{"compound": "W3SnS6Se2", "space_group": "Pm", "system": "+2% biaxial strain in the (001) plane", "method": "PBE+D3(BJ)", "volume per atom [A^3/atom]": 20.0}
{"compound": "Ni₃Cu₃Sn₂", "space_group": "Pmm2", "system": "biaxially strained by +1% in the (100) plane", "method": "r2SCAN", "volume per atom [A^3/atom]": 13.4}